Crystal, Symmetry, Theory, Magnetization M [μB/atom]
Rb2YPuO6, Fm-3m, r2SCAN+U, 0.0
Li2Ni3GaO8, C2/m, r2SCAN+U, 0.1